First-principles data

formula, space group, system, method, calculated electronic band gap [eV]
Ba4PPt, C2/c, "(0 0 1) surface, slab thickness = 9.5 Å", HSE06, 0.00
YSeO3F, P21/m, "(010) surface, 10.5 Å film", HISS, 6.07
C2NiSc, -, "(100)-oriented film, approximately 8 Å thick, with Cu on the outermost Ni sites", HISS, 0.00
Ba4Ag2N, P21/m, "(010) surface, 11.5 Å film", r2SCAN, 0.00
B12SbP, R3m, -, r2SCAN, 2.80
RhPt5, Cmmm, "(100) surface, 7.8 Å film", HSE06, 0.00
WMoIrAg, -, "(001) film, about 10 Å thick (on the ordered crystal's own axes), with Ta for the outermost Mo", HSE06, 0.00
CuSiP2, I-42d, -, HSE06, 0.00
Au2GaZr, Fm-3m, -, r2SCAN, 0.00
Ta8Rh, I4/mmm, -, HSE06, 0.00
Sb4SeTe5, Imm2, "(100) surface, 6.5 Å film", HSE06, 0.00
Ba6Ge4InZn3, C2, -, r2SCAN, 0.00